We ran DFT-PBE on Li2GeS3 [Cc] (+1.12% shear strain between [001] and [010]) (remark: doubtful) and found that its hole effective mass (harmonic mean over directions) is 0.832 m0.

When CsMgF3 [Pm-3m] (on the lattice of RbMgF3) is calculated with PBE+D3(BJ) (remark: doubtful), the hole effective mass (harmonic mean over directions) is 1.161 m0.

We ran DFT-r2SCAN on silica [Pccn, No. 56] (+2% biaxial strain parallel to (100)) and found that its hole effective mass (harmonic mean over directions) is 2.557 m0 and its average in-plane stress (tensile positive) is 4.271 GPa.

We ran DFT-r2SCAN on BST50 [P4/mmm, No. 123] (remark: doubtful) and found that its hole effective mass (harmonic mean over directions) is 1.194 m0.

When delafossite CuRhO2 [R-3m, No. 166] ([1-100] axis strained uniaxially by +0.8%) is calculated with optB88-vdW (remark: doubtful), the hole effective mass (harmonic mean over directions) is 1.985 m0.

We ran DFT (LDA) on Mg2Cd3STe4 [Cm, No. 8] ([010] axis strained uniaxially by -0.8%) and found that its hole effective mass (harmonic mean over directions) is 0.520 m0.

When ScGaAlN3 [I4mm, No. 107] (-1% biaxial strain parallel to (001)) is calculated with DFT (LDA), the hole effective mass (harmonic mean over directions) is 0.291 m0, the elastic strain energy is 2.390 meV atom⁻¹ and the average in-plane stress (tensile positive) is -4.080 GPa.

We ran DFT-r2SCAN on titanium orthosilicate [P2_1, No. 4] (at the lattice parameters of SiGeO4) (remark: doubtful) and found that its hole effective mass (harmonic mean over directions) is 2.887 m0.

When Ga3Al2Sb5 [C2, No. 5] is calculated with DFT-PBE, the hole effective mass (harmonic mean over directions) is 0.057 m0.

When GaAlPAs [R3m, No. 160] is calculated with DFT-PBEsol, the hole effective mass (harmonic mean over directions) is 0.222 m0.

When AgBiSeTe [R3m, No. 160] is calculated with PBE+D3(BJ), the hole effective mass (harmonic mean over directions) is 0.257 m0.

We ran RPBE on K2IBr [P4/mmm, No. 123] (remark: doubtful) and found that its hole effective mass (harmonic mean over directions) is 0.952 m0.

When Pb2WTeO8 [I-4, No. 82] (at the lattice parameters of Ba2WTeO8) is calculated with DFT-PBE, the hole effective mass (harmonic mean over directions) is 1.730 m0.

When Ge2Sb2Se2Te3 [Cm, No. 8] is calculated with DFT-PBEsol (remark: doubtful: the gap is so narrow that the bands may be inverted), the hole effective mass (harmonic mean over directions) is 0.286 m0.

When Zn2SSe [P3m1, No. 156] is calculated with DFT-r2SCAN, the hole effective mass (harmonic mean over directions) is 0.405 m0.

When Mo2Se3Te [Pmm2] is calculated with DFT (LDA), the hole effective mass (harmonic mean over directions) is 1.134 m0.